DFT results

Q: What does r2SCAN give for the (100) surface of La2Sc2Sb2P in I4/mmm (12.0 Å film)?
A: The density of states within about 0.2 eV of the Fermi level is 1.004 states/eV per atom.

Task: estimate the PBEsol result for Ta substituting for Ge in A15 Mo3Ge in Pm-3n (1 in 8).
Answer: substitution energy 1.19 eV

Task: estimate the GW (G0W0 from HSE06) result for LiSr2SiO4F in P21/m.
Answer: computed widest gap near the Fermi level 7.953 eV and computed gap between filled and empty levels 7.953 eV

Task: estimate the PBEsol result for Ca2Pd3Sb2 in C2/m, No. 12.
Answer: lowest optical phonon at the zone centre (negative if imaginary) 63.54 cm⁻¹

Task: estimate the optPBE-vdW result for the ZnSiO3(11-20) surface in R3m, No. 160 (6.3 Å film).
Answer: ionization potential 6.56 eV

Q: What does DD-r²SCANH give for Mg2SbPO6 in Cmcm, No. 63?
A: The computed band gap is 5.91 eV.

Task: estimate the optPBE-vdW result for the Ca3Cu2O5(010) surface in Immm, No. 71 (7.6 Å film).
Answer: computed band gap 0.00 eV

Q: What does PBEsol give for ruthenium-site copper in Nb6RuAu in Pm-3, No. 200 (1 in 4)?
A: The density of states within about 0.4 eV of the Fermi level is 0.924 states/eV per atom.

Task: estimate the BLYP result for In substituting for Ta in Ba2LaTaO6 in C2/m (1 in 4).
Answer: computed widest gap near the Fermi level 3.129 eV and computed gap between filled and empty levels 0.000 eV

Task: estimate the PBEsol result for arsenic-site phosphorus in rocksalt InAs (1 in 16).
Answer: density of states within about 0.4 eV of the Fermi level 0.551 states/eV per atom

Q: What does r²SCAN+D3(BJ) give for the Ba2HfOS3(010) surface in Immm, No. 71 (10.0 Å film)?
A: The surface energy is 0.82 J/m².

Q: What does r2SCAN give for a (001) film of Ni2PtF8 (about 8 Å thick (on the ordered crystal's own axes), with Br for the outermost F)?
A: The net magnetic moment is 0.36 μB per atom.

Q: What does PBEsol give for Cd substituting for Al (8-fold site) in HfNi4Al3 in R-3m (1 in 12)?
A: The substitution energy is 1.39 eV.

Q: What does r2SCAN give for the (010) surface of LiCaGaN2 in P21/c (10.3 Å film)?
A: The surface energy is 1.45 J/m².

Task: estimate the PBEsol result for Cu8Zn2GaGe in P-1.
Answer: mean distance from Ge to its 12 nearest neighbours 2.607 Å

Q: What does PBEsol give for rhodium-site gold in HfRhNi4 in F-43m, No. 216 (1 in 4)?
A: The lattice constant a is 6.668 Å, the mean distance from the doped site to its 16 nearest neighbours is 2.817 Å and the change in volume per atom is 0.901 %.